## orthorhombic Pd$_{5}$Ni$_{2}$Ca$_{9}$Li$_{2}$N$_{4}$ (space group #25)
r2SCAN results
modulus of rigidity: 34 GPa
Young's modulus: 87 GPa

## hexagonal ordered MnTe$_{0.5}$Se$_{0.5}$ (space group #187)
r2SCAN results
modulus of rigidity: 26 GPa
Young's modulus: 69 GPa

## monoclinic Ti$_{5}$Li$_{2}$Se$_{8}$ (space group #8)
r2SCAN results
modulus of rigidity: 39 GPa
Young's modulus: 96 GPa

## Fe2As (space group Amm2)
r2SCAN results
modulus of rigidity: 51 GPa
Young's modulus: 133 GPa

## tetragonal Pd$_{2}$Bi$_{2}$O$_{2}$Te (space group #107)
r²SCAN+rVV10 results
modulus of rigidity: 36 GPa
Young's modulus: 95 GPa

## rhombohedral CoFe$_{2}$Mn$_{2}$ (space group #160)
r2SCAN results
modulus of rigidity: 71 GPa
Young's modulus: 181 GPa

## Co2MnSn (space group Fm-3m)
r2SCAN results
modulus of rigidity: 92 GPa
Young's modulus: 235 GPa

## tetragonal SnRh$_{3}$ (space group #139)
r2SCAN results
modulus of rigidity: 98 GPa
Young's modulus: 256 GPa